Q: What does PBE give for OsTcO6 (space group P4/mmm) (+1% uniaxial strain along [001])?
A: The electronic density of states near the Fermi level (within about 0.2 eV) is 0.298 states/eV per atom.

Q: What does PBEsol give for ZnNi2O4 (space group I41/a)?
A: The a is 5.780 Å, the unit-cell edge length c is 8.130 Å, the theoretical density is 6.035 g/cm^3, the average nearest-neighbor distance is 1.930 Å and the smallest separation between any nickel atom and another atom is 1.926 Å.